First-principles data

r²SCAN run on monoclinic SrAu₁₁Zn (space group C2/m) finished: imaginary dielectric function ε_2 (interband only) at 3 eV = 7.8, imaginary dielectric function ε_2 (interband only) at 5 eV = 5.1
r²SCAN+rVV10 run on rhombohedral ordered Hg₀.₂Cd₀.₈Po (space group R3m) finished: imaginary dielectric function ε_2 (interband only) at 3 eV = 7.5, imaginary dielectric function ε_2 (interband only) at 5 eV = 6.8
r²SCAN run on rhombohedral Ca₃Pt₈Bi (space group R3m) finished: imaginary dielectric function ε_2 (interband only) at 3 eV = 14, imaginary dielectric function ε_2 (interband only) at 5 eV = 6.7
r²SCAN run on orthorhombic NiRhZn₆ (space group Fmmm) finished: imaginary dielectric function ε_2 (interband only) at 0.5 eV = 93, imaginary dielectric function ε_2 (interband only) at 0.75 eV = 49, imaginary dielectric function ε_2 (interband only) at 1 eV = 33, imaginary dielectric function ε_2 (interband only) at 1.25 eV = 24, imaginary dielectric function ε_2 (interband only) at 1.5 eV = 18, imaginary dielectric function ε_2 (interband only) at 2 eV = 14
r²SCAN run on orthorhombic Sr₃Pt₂Au₂Ge₄ (space group Immm) finished: imaginary dielectric function ε_2 (interband only) at 3 eV = 7.3, imaginary dielectric function ε_2 (interband only) at 5 eV = 7.4
r²SCAN run on orthorhombic Mg₅HfIn₆ (space group Immm) finished: imaginary dielectric function ε_2 (interband only) at 3 eV = 16, imaginary dielectric function ε_2 (interband only) at 5 eV = 3.1
r²SCAN+rVV10 run on LaY2Te4 (space group Cmcm) finished: imaginary dielectric function ε_2 (interband only) at 0.5 eV = 16, imaginary dielectric function ε_2 (interband only) at 0.75 eV = 9.1, imaginary dielectric function ε_2 (interband only) at 1 eV = 5.4, imaginary dielectric function ε_2 (interband only) at 1.25 eV = 2.9, imaginary dielectric function ε_2 (interband only) at 1.5 eV = 1.9, imaginary dielectric function ε_2 (interband only) at 2 eV = 0.95
r²SCAN run on tetragonal PdGa₄Al (space group I4/mcm) finished: imaginary dielectric function ε_2 (interband only) at 0.5 eV = 61, imaginary dielectric function ε_2 (interband only) at 0.75 eV = 54, imaginary dielectric function ε_2 (interband only) at 1 eV = 52, imaginary dielectric function ε_2 (interband only) at 1.25 eV = 59, imaginary dielectric function ε_2 (interband only) at 1.5 eV = 60, imaginary dielectric function ε_2 (interband only) at 2 eV = 43
r²SCAN run on monoclinic MgAu₂In (space group Pm) finished: imaginary dielectric function ε_2 (interband only) at 3 eV = 7.2, imaginary dielectric function ε_2 (interband only) at 5 eV = 3.6
r²SCAN run on hexagonal V₄AgGaC₂ (space group P6̄m2) finished: imaginary dielectric function ε_2 (interband only) at 0.5 eV = 58, imaginary dielectric function ε_2 (interband only) at 0.75 eV = 47, imaginary dielectric function ε_2 (interband only) at 1 eV = 39, imaginary dielectric function ε_2 (interband only) at 1.25 eV = 35, imaginary dielectric function ε_2 (interband only) at 1.5 eV = 25, imaginary dielectric function ε_2 (interband only) at 2 eV = 22
r²SCAN run on triclinic Cu₃Ag (space group P1̄) finished: imaginary dielectric function ε_2 (interband only) at 0.5 eV = 10, imaginary dielectric function ε_2 (interband only) at 0.75 eV = 2.7, imaginary dielectric function ε_2 (interband only) at 1 eV = 1.1, imaginary dielectric function ε_2 (interband only) at 1.25 eV = 0.56, imaginary dielectric function ε_2 (interband only) at 1.5 eV = 0.35, imaginary dielectric function ε_2 (interband only) at 2 eV = 5.7
r²SCAN+rVV10 run on tetragonal La₂YP₃ (space group I4/mmm) finished: imaginary dielectric function ε_2 (interband only) at 3 eV = 8.4, imaginary dielectric function ε_2 (interband only) at 5 eV = 9.1
r²SCAN run on tetragonal CaRh₂Zn₂ (space group P4/mbm) finished: imaginary dielectric function ε_2 (interband only) at 0.5 eV = 36, imaginary dielectric function ε_2 (interband only) at 0.75 eV = 36, imaginary dielectric function ε_2 (interband only) at 1 eV = 33, imaginary dielectric function ε_2 (interband only) at 1.25 eV = 32, imaginary dielectric function ε_2 (interband only) at 1.5 eV = 21, imaginary dielectric function ε_2 (interband only) at 2 eV = 13
r²SCAN run on tetragonal Er₂CoGa₈ (space group P4/mmm) finished: imaginary dielectric function ε_2 (interband only) at 3 eV = 19, imaginary dielectric function ε_2 (interband only) at 5 eV = 6.8
r²SCAN run on Ca3Ni6Sn5 (space group Immm) finished: imaginary dielectric function ε_2 (interband only) at 0.5 eV = 75, imaginary dielectric function ε_2 (interband only) at 0.75 eV = 44, imaginary dielectric function ε_2 (interband only) at 1 eV = 28, imaginary dielectric function ε_2 (interband only) at 1.25 eV = 23, imaginary dielectric function ε_2 (interband only) at 1.5 eV = 17, imaginary dielectric function ε_2 (interband only) at 2 eV = 13
r²SCAN run on tetragonal La₂NiGa₇ (space group P4̄m2) finished: imaginary dielectric function ε_2 (interband only) at 0.5 eV = 69, imaginary dielectric function ε_2 (interband only) at 0.75 eV = 59, imaginary dielectric function ε_2 (interband only) at 1 eV = 42, imaginary dielectric function ε_2 (interband only) at 1.25 eV = 36, imaginary dielectric function ε_2 (interband only) at 1.5 eV = 39, imaginary dielectric function ε_2 (interband only) at 2 eV = 26
r²SCAN run on WMo3 (space group Cmcm) finished: imaginary dielectric function ε_2 (interband only) at 0.5 eV = 35, imaginary dielectric function ε_2 (interband only) at 0.75 eV = 26, imaginary dielectric function ε_2 (interband only) at 1 eV = 23, imaginary dielectric function ε_2 (interband only) at 1.25 eV = 20, imaginary dielectric function ε_2 (interband only) at 1.5 eV = 22, imaginary dielectric function ε_2 (interband only) at 2 eV = 28
r²SCAN run on monoclinic Mg₂Zn₃Ga (space group Cm) finished: imaginary dielectric function ε_2 (interband only) at 3 eV = 13, imaginary dielectric function ε_2 (interband only) at 5 eV = 2.1
r²SCAN run on tetragonal La₃Pd₇Ga₂ (space group I4/mmm) finished: imaginary dielectric function ε_2 (interband only) at 0.5 eV = 48, imaginary dielectric function ε_2 (interband only) at 0.75 eV = 36, imaginary dielectric function ε_2 (interband only) at 1 eV = 25, imaginary dielectric function ε_2 (interband only) at 1.25 eV = 18, imaginary dielectric function ε_2 (interband only) at 1.5 eV = 19, imaginary dielectric function ε_2 (interband only) at 2 eV = 17
r²SCAN run on tetragonal ScFe₂P₂ (space group I4/mmm) finished: imaginary dielectric function ε_2 (interband only) at 0.5 eV = 33, imaginary dielectric function ε_2 (interband only) at 0.75 eV = 38, imaginary dielectric function ε_2 (interband only) at 1 eV = 25, imaginary dielectric function ε_2 (interband only) at 1.25 eV = 19, imaginary dielectric function ε_2 (interband only) at 1.5 eV = 19, imaginary dielectric function ε_2 (interband only) at 2 eV = 15
r²SCAN run on ε-diiron nitride finished: imaginary dielectric function ε_2 (interband only) at 0.5 eV = 52, imaginary dielectric function ε_2 (interband only) at 0.75 eV = 38, imaginary dielectric function ε_2 (interband only) at 1 eV = 34, imaginary dielectric function ε_2 (interband only) at 1.25 eV = 29, imaginary dielectric function ε_2 (interband only) at 1.5 eV = 22, imaginary dielectric function ε_2 (interband only) at 2 eV = 18
r²SCAN run on tetragonal Hf₂Zn (space group I4/mcm) finished: imaginary dielectric function ε_2 (interband only) at 0.5 eV = 70, imaginary dielectric function ε_2 (interband only) at 0.75 eV = 58, imaginary dielectric function ε_2 (interband only) at 1 eV = 46, imaginary dielectric function ε_2 (interband only) at 1.25 eV = 34, imaginary dielectric function ε_2 (interband only) at 1.5 eV = 32, imaginary dielectric function ε_2 (interband only) at 2 eV = 22
r²SCAN run on tetragonal Ti₂NiPdAu₂Al₂ (space group P4̄m2) finished: imaginary dielectric function ε_2 (interband only) at 3 eV = 16, imaginary dielectric function ε_2 (interband only) at 5 eV = 11
r²SCAN run on monoclinic Sr₂In₂Sn (space group C2/m) finished: imaginary dielectric function ε_2 (interband only) at 3 eV = 13, imaginary dielectric function ε_2 (interband only) at 5 eV = 5.3
r²SCAN run on orthorhombic BaNiGa₃ (space group Cmcm) finished: imaginary dielectric function ε_2 (interband only) at 0.5 eV = 92, imaginary dielectric function ε_2 (interband only) at 0.75 eV = 56, imaginary dielectric function ε_2 (interband only) at 1 eV = 38, imaginary dielectric function ε_2 (interband only) at 1.25 eV = 28, imaginary dielectric function ε_2 (interband only) at 1.5 eV = 25, imaginary dielectric function ε_2 (interband only) at 2 eV = 13
r²SCAN run on hexagonal Ta₅Si₃B (space group P6₃/mcm) finished: imaginary dielectric function ε_2 (interband only) at 0.5 eV = 68, imaginary dielectric function ε_2 (interband only) at 0.75 eV = 58, imaginary dielectric function ε_2 (interband only) at 1 eV = 49, imaginary dielectric function ε_2 (interband only) at 1.25 eV = 36, imaginary dielectric function ε_2 (interband only) at 1.5 eV = 30, imaginary dielectric function ε_2 (interband only) at 2 eV = 23
r²SCAN run on rock-salt hafnium monocarbide (space group Fm3̄m) finished: imaginary dielectric function ε_2 (interband only) at 3 eV = 9.9, imaginary dielectric function ε_2 (interband only) at 5 eV = 8.3
r²SCAN run on MgIrP (space group P21/c) finished: imaginary dielectric function ε_2 (interband only) at 0.5 eV = 36, imaginary dielectric function ε_2 (interband only) at 0.75 eV = 25, imaginary dielectric function ε_2 (interband only) at 1 eV = 23, imaginary dielectric function ε_2 (interband only) at 1.25 eV = 17, imaginary dielectric function ε_2 (interband only) at 1.5 eV = 14, imaginary dielectric function ε_2 (interband only) at 2 eV = 17
r²SCAN+rVV10 run on trigonal SrLaTe₂ (space group P3̄m1) finished: imaginary dielectric function ε_2 (interband only) at 3 eV = 1.7, imaginary dielectric function ε_2 (interband only) at 5 eV = 9.1
r²SCAN run on Ti3Ru2Zn (space group P4/mmm) finished: imaginary dielectric function ε_2 (interband only) at 3 eV = 27, imaginary dielectric function ε_2 (interband only) at 5 eV = 12
r²SCAN run on tetragonal Zr₂TiAgC (space group P4/mmm) finished: imaginary dielectric function ε_2 (interband only) at 0.5 eV = 15, imaginary dielectric function ε_2 (interband only) at 0.75 eV = 20, imaginary dielectric function ε_2 (interband only) at 1 eV = 21, imaginary dielectric function ε_2 (interband only) at 1.25 eV = 19, imaginary dielectric function ε_2 (interband only) at 1.5 eV = 22, imaginary dielectric function ε_2 (interband only) at 2 eV = 16
r²SCAN run on tetragonal WPt₉Zn₂ (space group P4/mmm) finished: imaginary dielectric function ε_2 (interband only) at 3 eV = 20, imaginary dielectric function ε_2 (interband only) at 5 eV = 6.4